Simulation summary

Ti₄N₅(100) (I4/m, no. 87), slab thickness = 6.6 Å by HSE (remark: doubtful: it includes the strain energy of another functional's geometry) -> surface energy 1.6 J/m^2
CaYSn₂ (P4/mmm, no. 123) by HSE -> bulk elastic modulus 50 GPa
LiLa₂RuO₆ (C2/m, no. 12) by r²SCAN (remark: not the ground state) -> a-axis length 9.633 Å, b lattice parameter 5.494 Å, c 5.611 Å
HgTl2SnI4 (C2/m), (010) surface, 7.0 Å film by r²SCAN -> ionisation energy 5.4 eV
HfZrSbAs (P-3m1), (11-20) surface, 3.9 Å film by rev-vdW-DF2 -> density of states within about 0.2 eV of the Fermi energy 0.598 states/eV per atom
ScPdGa(001) (Pnma, no. 62), slab thickness = 7.5 Å by MACE-MPA-0 (machine-learned potential) -> surface energy 1.5 J/m^2
ZrPt₇Si₂(100) (I4/mmm, no. 139), slab thickness = 6.0 Å by GGA-PBEsol -> density of states within about 0.2 eV of the Fermi energy 0.603 states/eV per atom
MgCuInTe₃(010) (Cm, no. 8), slab thickness = 6.6 Å by HSE -> mean NN distance 2.646 Å, separation of the film's two opposite outermost atomic planes 4.878 Å, minimum interatomic distance 2.543 Å
K4InBr5 (I4/m), (001) surface, 9.8 Å film by PBEsol+D3 -> calculated direct gap Eg,dir 3.164 eV
Ba2Au5Ge3 (P-4m2), neutral Ar interstitial, 30-atom cell, from the pure elements by vdW-DF2 (remark: doubtful: it includes the strain energy of another functional's geometry) -> formation energy 4.8 eV
LaHCl₂ (R3m, no. 160), neutral native La interstitial, cell size N_atoms = 28 by r2SCAN+D3(BJ) -> net spin magnetic moment per cell 3 Bohr magnetons
Y3Zn9Al2 (C2/m), Ge substituting for Al, 1 in 4 by r²SCAN -> substitution energy E_sub 0.1 eV
Ba3Ca3As2P4 (P-62m) by PET-OMat-S+D3(BJ) (machine-learned potential) -> G_Hill 23.34 GPa, Young's modulus E in the Hill approximation 59.70 GPa, second-order elastic constant C11 68.13 GPa, second-order elastic constant C12 29.54 GPa, second-order elastic constant C13 32.81 GPa, second-order elastic constant C33 79.60 GPa
La₂RhZn₃ (Pmm2, no. 25), Pt incorporated on the Rh sublattice, 1/4 substitution by HISS -> density of states within about 0.4 eV of the Fermi energy 0.596 states/eV per atom
Ca₂PtAu(110) (P2₁/m, no. 11), slab thickness = 10.2 Å by HISS (remark: doubtful: it includes the strain energy of another functional's geometry) -> surface energy 1.0 J/m^2
TiNiCu2, (001) film, about 10 Å thick ({001} on the underlying tetragonal axes) by GGA-PBEsol -> WF 4.8 eV